Simulation summary

crystal; space group; functional; result
K2LaClF4; P4/mmm; PBEsol; "PBEsol temperature derivative of pressure at constant volume and 300 K 3.18 MPa/K; PBEsol adiabatic pressure derivative of temperature (∂T/∂p)_S at 300 K 14.6 K/GPa"
Au4Tl3; R-3m, no. 166; PBEsol; PBEsol temperature derivative of pressure at constant volume and 300 K 4.28 MPa/K
TiTc2Al; Fm-3m; PBEsol; PBEsol temperature derivative of pressure at constant volume and 300 K 5.76 MPa/K
DyTaN2; P63/mmc, no. 194; PBEsol; "PBEsol temperature derivative of pressure at constant volume and 300 K 4.13 MPa/K; abs(mean α_L) (PBEsol, 300 K) 5.2 ppm/K"
BeSi2As2; I-4m2, no. 119; PBEsol; "PBEsol temperature derivative of pressure at constant volume and 300 K 0.98 MPa/K; abs(mean α_L) (PBEsol, 300 K) 3.9 ppm/K"
Cu3Au-type NaPb3; -; PBEsol; "PBEsol temperature derivative of pressure at constant volume and 300 K 2.72 MPa/K; PBEsol adiabatic pressure derivative of temperature (∂T/∂p)_S at 300 K 14.6 K/GPa"
ScNbGaC; P63mc, no. 186; PBEsol; PBEsol temperature derivative of pressure at constant volume and 300 K 2.98 MPa/K
NaTmTl4Pb2; I4/mmm, no. 139; PBEsol; "PBEsol temperature derivative of pressure at constant volume and 300 K 3.31 MPa/K; PBEsol adiabatic pressure derivative of temperature (∂T/∂p)_S at 300 K 14.3 K/GPa"
Y5S4; R-3m, no. 166; PBEsol; "PBEsol temperature derivative of pressure at constant volume and 300 K 2.90 MPa/K; abs((∂p/∂T)_V) (PBEsol, 300 K) 2.90 MPa/K"
Y2PaC2H3; R-3m, no. 166; PBEsol; "PBEsol temperature derivative of pressure at constant volume and 300 K 3.79 MPa/K; abs(mean α_L) (PBEsol, 300 K) 9.3 ppm/K"
Th2IrGe2; C2/m, no. 12; PBEsol; "PBEsol temperature derivative of pressure at constant volume and 300 K 2.83 MPa/K; abs((∂p/∂T)_V) (PBEsol, 300 K) 2.83 MPa/K"
SmMo2Si2C; P4/mmm, no. 123; PBEsol; "PBEsol temperature derivative of pressure at constant volume and 300 K 4.10 MPa/K; abs(mean α_L) (PBEsol, 300 K) 7.5 ppm/K"
AlB2-type ScB2; -; PBEsol; "PBEsol temperature derivative of pressure at constant volume and 300 K 3.41 MPa/K; abs(mean α_L) (PBEsol, 300 K) 5.9 ppm/K"
cubic antiperovskite PdCu3N; -; PBEsol; PBEsol temperature derivative of pressure at constant volume and 300 K 6.02 MPa/K
PaRe2; I41/amd, no. 141; PBEsol; PBEsol temperature derivative of pressure at constant volume and 300 K 3.27 MPa/K
Sc2Ni4PbSn; P4/mmm; PBEsol; PBEsol temperature derivative of pressure at constant volume and 300 K 6.19 MPa/K